Simulation summary

At the r2SCAN ΔSCF on r2SCAN+rVV10 geometries level, a C atom (in a molecule with no bond to the surface; bonded to 2 H and 2 C; one of 5 alike) of intact adsorbed (1,5-cyclooctadiene)(ethylcyclopentadienyl)iridium on hydroxylated α-cristobalite SiO$_2$(101) (single silanols, 4.9 OH/nm²) (coverage 0.61 per nm²) (remark: its lab check passed, but had no case like this) shows a C 1s BE (vs. E$_{vac}$ of the adsorbate-free surface, one-point calibration to experiment) of 290.01 eV.
At the HSE06 ΔSCF on r2SCAN+rVV10 geometries level, a C atom (bonded to 3 H and Al, and to Hf of the surface) of intact adsorbed AlMe3 on bare monoclinic HfO2(001) (coverage 0.95 per nm²) (remark: its lab check passed, but had no case like this; the surface is metastable, as it has a lower form; at best metastable, as a reacted form is lower) shows a C 1s BE (vs. E$_{vac}$ of the adsorbate-free surface, one-point calibration to experiment) of 289.24 eV.
At the r2SCAN ΔSCF on r2SCAN+rVV10 geometries level, a C atom (in C2H6Al; bonded to 3 H and Al; one of 2 alike) of the adsorbed product of the step AlHMe2 → AlMe2* + H* on pristine Cu(111) (coverage 1.14 per nm²) (remark: its lab check passed, but had no case like this; the product may have lower forms) shows a C 1s binding energy (referenced to the Fermi level, calibrated to one measured line) of 283.01 eV.
According to RPBE ΔSCF on r2SCAN+rVV10 geometries, a C atom (bonded to 3 H and N; one of 2 alike) of intact adsorbed SiMe3(NMe2) on pristine Pt(111) (coverage 0.94 per nm²) (remark: its lab check passed, but had no case like this) has a C 1s binding energy (referenced to the Fermi level, calibrated to one measured line) of 284.97 eV.
According to HSE06 ΔSCF on r2SCAN+rVV10 geometries, a C atom (in C2H5Al; bonded to 3 H and C) of the adsorbed product of the step O-H* + O-AlEt2* → (O)2AlEt* + C2H6 (earlier: AlEt3 monomer binds at O-H and loses Et as C2H6) on amorphous Ta$_2$O$_5$ with 4.7 OH groups/nm² (coverage 0.79 per nm²) (remark: its lab check passed, but had no case like this; one small patch, and a learned potential made the glass; the surface is metastable, as it has a lower form; the product may have lower forms) has a C 1s BE (vs. E$_{vac}$ of the adsorbate-free surface, one-point calibration to experiment) of 289.10 eV.
According to r2SCAN ΔSCF on r2SCAN+rVV10 geometries, a C atom (bonded to 3 H and C; 5.1 Å above the adsorbate-free surface's top heavy atom; one of 3 alike) of intact adsorbed Mo(NtBu)2(NMe2)2 on Ru(0001) with one hcp-bound O atom per four top-layer Ru atoms (2×2 periodicity) (coverage 0.57 per nm²) (remark: its lab check passed, but had no case like this; the hole is probably overscreened in this small cell; a charge-transfer final state, so the main line may lie higher) has a C 1s binding energy (referenced to the Fermi level, calibrated to one measured line) of 285.28 eV.
According to PBEsol ΔSCF on r2SCAN+rVV10 geometries, a C atom (bonded to O and Mo, and to N of the surface; one of 2 alike) of intact adsorbed Mo(CO)6 on pristine β-Si$_3$N$_4$(0001) (coverage 0.67 per nm²) (remark: its lab check passed, but had no case like this; the surface is metastable, as it has a lower form; at best metastable, as a reacted form is lower; less sure, as electrons probably drifted into a level that the hole pulls down) has a C 1s BE (vs. E$_{vac}$ of the adsorbate-free surface, one-point calibration to experiment) of 292.49 eV.
According to PBEsol ΔSCF on r2SCAN+rVV10 geometries, a C atom (bonded to O and Mo, and to Ti of the surface) of intact adsorbed Mo(CO)6 on bare, unpassivated (001) surface of the C54 polymorph of TiSi$_2$ (coverage 0.64 per nm²) (remark: its lab check passed, but had no case like this; the thin slab distorts; the surface is metastable, as it has a lower form; at best metastable, as a reacted form is lower) has a C 1s binding energy (referenced to the Fermi level, calibrated to one measured line) of 285.67 eV.
At the r2SCAN ΔSCF on r2SCAN+rVV10 geometries level, a C atom (bonded to 3 H and C; one of 4 alike) of intact adsorbed Si(OEt)4 on clean m-ZrO$_2$(-111) (coverage 0.75 per nm²) (remark: its lab check passed, but had no case like this) shows a C 1s BE (vs. E$_{vac}$ of the adsorbate-free surface, one-point calibration to experiment) of 290.25 eV.
At the r2SCAN ΔSCF on r2SCAN+rVV10 geometries level, a C atom (in C3H7O; bonded to 3 H and C; one of 2 alike) of the adsorbed product of the step Ti(OiPr)4 → Ti(OiPr)3* + OiPr* on bare anatase TiO2(101) (coverage 0.86 per nm²) (remark: its lab check passed, but had no case like this; the product may have lower forms) shows a C 1s BE (vs. E$_{vac}$ of the adsorbate-free surface, one-point calibration to experiment) of 290.19 eV.
According to HSE06 ΔSCF on r2SCAN+rVV10 geometries, a C atom (in C4H10Al; bonded to 2 H, C and Al) of reacted AlEt3 (split into C4H10Al (on Al and N) and C2H5 (on Al)) on pristine AlN(10-10) (coverage 1.08 per nm²) (remark: its lab check passed, but had no case like this; other products may be lower) has a C 1s BE (vs. E$_{vac}$ of the adsorbate-free surface, one-point calibration to experiment) of 289.05 eV.
At the PBEsol ΔSCF on r2SCAN+rVV10 geometries level, a C atom (bonded to 3 H and C; one of 2 alike) of intact adsorbed acetylacetone (enol) on pristine Cu$_2$O(111) (coverage 0.81 per nm²) (remark: its lab check passed, but had no case like this; another termination may be more stable; the surface is metastable, as it has a lower form; includes a rearrangement of the slab) shows a C 1s BE (vs. E$_{vac}$ of the adsorbate-free surface, one-point calibration to experiment) of 290.42 eV.